At the GGA-PBE level, Co3Bi2S2 [C2/m] shows a mean bond length between the Co site and its 2 nearest neighbours of 2.157 Å.